Simulation summary

1. Sc6SiSe3S2 [C2/m], (010) facet, 16.8 Å thick film: GGA-PBEsol specific surface energy 1.08 J/m²
2. ordered Ta0.5Nb0.5W [P4/mmm], (110) facet, 6.8 Å thick film: vdW-DF3-opt1 (remark: doubtful: it includes the strain energy of another functional's geometry) specific surface energy 3.19 J/m²
3. Ca2N2S [C2/c], (010) facet, 7.7 Å thick film: TM (remark: doubtful: it includes the strain energy of another functional's geometry) specific surface energy 0.82 J/m²
4. Sr2Ag [C2/m], (010) facet, 8.6 Å thick film: GGA-PBEsol specific surface energy 0.55 J/m²
5. CoPSe [P213], (001) surface, 11.0 Å film: GGA-PBEsol specific surface energy 1.30 J/m²
6. YCu2Si2 [I4/mmm], (100) facet, 7.9 Å thick film: LDA (remark: doubtful: it includes the strain energy of another functional's geometry) specific surface energy 1.94 J/m²
7. Mg4Pt2PdAg [R-3m], (11-20) facet, 9.0 Å thick film: GGA-PBEsol specific surface energy 1.21 J/m²
8. La5PAs4 [Immm], (010) surface, 6.1 Å film: GGA-PBEsol specific surface energy 0.65 J/m²
9. La3Ta2N6 [I4/mmm], (101) facet, 11.9 Å thick film: HISS (remark: doubtful: it includes the strain energy of another functional's geometry) specific surface energy 1.36 J/m²
10. LaScPt2Ge2 [P-3m1], (11-20) surface, 8.7 Å film: BEEF-vdW (remark: doubtful: it includes the strain energy of another functional's geometry) specific surface energy 1.36 J/m²
11. dicobalt germanide [Pnma], (100) facet, 7.4 Å thick film: HSE06 (remark: doubtful: it includes the strain energy of another functional's geometry) specific surface energy 0.88 J/m²
12. Ta2MnRu [P4/mmm], (110) facet, 4.3 Å thick film: LDA (VWN) (remark: doubtful: it includes the strain energy of another functional's geometry) specific surface energy 2.75 J/m²
13. rubidium calcium trichloride [P4/mbm], (101) facet, 8.7 Å thick film: GGA-PBEsol specific surface energy 0.32 J/m²
14. V2MoCr [P4/mmm], (110) facet, 4.2 Å thick film: GGA-PBEsol specific surface energy 3.04 J/m²
15. CsLiZrF6 [P312], (11-20) facet, 5.5 Å thick film: GGA-PBEsol specific surface energy 0.18 J/m²
16. TiNb [P4/nmm], (001) facet, 12.9 Å thick film: GGA-PBEsol specific surface energy 1.71 J/m²
17. Sr4RhPt [C2/c], (001) facet, 11.1 Å thick film: vdW-DF2 (remark: doubtful: it includes the strain energy of another functional's geometry) specific surface energy 0.58 J/m²
18. Zr4C2TeSe [P-6m2], (11-20) facet, 3.5 Å thick film: LDA (remark: doubtful: it includes the strain energy of another functional's geometry) specific surface energy 1.64 J/m²
19. Ni3Sb2As2 [P21/c], (010) surface, 15.9 Å film: GGA-PBEsol specific surface energy 0.96 J/m²
20. platinic oxide [Pa-3], (001) facet, 7.4 Å thick film: r²SCAN specific surface energy 1.81 J/m²
21. Ti2Fe [I4/mmm], (110) facet, 8.3 Å thick film: HSE06 (remark: doubtful: it includes the strain energy of another functional's geometry) specific surface energy 2.30 J/m²
22. AlB2 [P6/mmm], (11-20) surface, 9.0 Å film: HSE06 (remark: doubtful: it includes the strain energy of another functional's geometry) specific surface energy 2.32 J/m²
23. Sr2Zn3 [Cmce], (110) facet, 5.0 Å thick film: PET-MAD-S 1.6 (machine-learned potential) specific surface energy 0.55 J/m²
24. YIrO4 [P21/c], (001) surface, 7.2 Å film: GGA-PBEsol specific surface energy 1.29 J/m²
25. monoclinic ruthenium tetraphosphide, (010) facet, 4.7 Å thick film: r²SCAN+rVV10 (remark: doubtful: it includes the strain energy of another functional's geometry) specific surface energy 1.72 J/m²
26. Pd2AsTe [P-6m2], (11-20) surface, 9.9 Å film: HSE06 (remark: doubtful: it includes the strain energy of another functional's geometry) specific surface energy 0.49 J/m²
27. YScInN3 [Pmmn], (010) surface, 4.7 Å film: PET-OMat-S (machine-learned potential) specific surface energy 0.80 J/m²
28. ZrMo2SiC4 [P3m1], (11-20) facet, 3.4 Å thick film: AM05 (remark: doubtful: it includes the strain energy of another functional's geometry) specific surface energy 2.06 J/m²
29. CuSnSb [F-43m], (110) facet, 4.6 Å thick film: GGA-PBEsol specific surface energy 0.53 J/m²
30. Zr5Ru4Ni [P4/mmm], (101) facet, 9.5 Å thick film: LDA (remark: doubtful: it includes the strain energy of another functional's geometry) specific surface energy 2.80 J/m²
31. Sn4S5 [I4/m], (001) facet, 5.5 Å thick film: GGA-PBEsol specific surface energy 0.20 J/m²
32. Ti2VGe2 [P4/mbm], (100) surface, 9.8 Å film: GGA-PBEsol specific surface energy 2.52 J/m²